Simulation summary

- cubic iridium (Fm$\bar{3}$m, #225), random substitution of iridium by arsenic, c = 12.0/100 per lattice site: GGA-PBEsol density 20.6 g/cm3, ΔV/V$_0$ vs. the defect-free crystal with equal site count (uncertainty ≥ 0.5 percentage points) 1.7 %
- wurtzite ZnS with Cd on 16.7% of the cation sites, stress-free, one quasi-random Zn40Cd8S48 cell: r2SCAN+rVV10 density 4.323 g/cm3, effective polar optical phonon frequency in the plane normal to c 271 cm-1, effective frequency of polar phonons polarized along c 266 cm-1
- amorphous Co$_{65}$W$_{35}$ (a-Co$_{65}$W$_{35}$), melt-quench amorphous model, starting magnetic order ferromagnetic: GGA-PBEsol (remark: not fully relaxed; a learned potential made the glass) density 14.2 g/cm3
- solid Mn(C7H11)(PMe3)(CO)2 (C7H11 has SMILES C=C(C)[CH-]C(=C)C), Pnma molecular crystal, 4 f.u. per primitive cell: rev-vdW-DF2 density 1.467 g/cm3, length of the shortest crystallographic axis 8.741 Å, middle lattice constant 11.322 Å, longest lattice parameter 12.909 Å, lowest Γ-point optical phonon wavenumber 40 cm-1
- amorphous V$_3$Si (a-V$_3$Si), melt-quench amorphous model, starting magnetic order ferromagnetic: GGA-PBEsol (remark: a learned potential made the glass) density 5.75 g/cm3, volume change from the Pm-3n crystal with as many atoms (uncertain by 0.5 points or more) 4 %
- wurtzite ZnS alloyed with Cd at 50% of the cation sites, zero external stress, random alloy modelled by one Zn$_{24}$Cd$_{24}$S$_{48}$ SQS: r2SCAN+rVV10 density 4.561 g/cm3, effective polar optical phonon frequency in the plane normal to c 253 cm-1, effective frequency of polar phonons polarized along c 249 cm-1
- Ti-doped polar orthorhombic Hf$_{0.5}$Zr$_{0.5}$O$_2$ (Pca2₁) with Ti on 12.5% of cation sites, (111) film, +2% biaxial strain, one Hf$_{14}$Zr$_{14}$Ti$_4$O$_{64}$ SQS: r2SCAN+rVV10 density 7.659 g/cm3, ω$_{eff}$ of the polar phonons 243 cm-1